Calculated properties

Within PBE, the (0001) surface of 4H-Ge (P63/mmc) (13.4 Å film, hydrogen-capped) is found to have a z_max − z_min of the non-H nuclei in the slab of 10.70 Å and a closest contact distance among atoms other than hydrogen of 2.475 Å. A (100)-oriented surface of SnSi2Ge3 (I-4m2) (slab thickness 4.1 Å, H-passivated) was studied in PBE, where its z_max − z_min of the non-H nuclei in the slab equals 2.147 Å and its closest contact distance among atoms other than hydrogen equals 2.395 Å. Within PBE, the (001) surface of α-Sn (Fd-3m) (14.9 Å film, hydrogen-capped) is found to have a z_max − z_min of the non-H nuclei in the slab of 13.14 Å and a closest contact distance among atoms other than hydrogen of 2.848 Å. A (0001)-oriented surface of SnGe (R-3m) (slab thickness 7.2 Å, H-passivated) was studied in PBE, where its z_max − z_min of the non-H nuclei in the slab equals 4.170 Å and its closest contact distance among atoms other than hydrogen equals 2.480 Å.